Simulation summary

CoRh2Pt6 (Fmmm); DFT (r2SCAN); shortest Co–Pt bond length 2.68 Å; shortest Rh–Pt bond length 2.69 Å
CaCu3Ga2Ru2O12 (C2/m); hybrid DFT (HSE06); calculated Eg 1.23 eV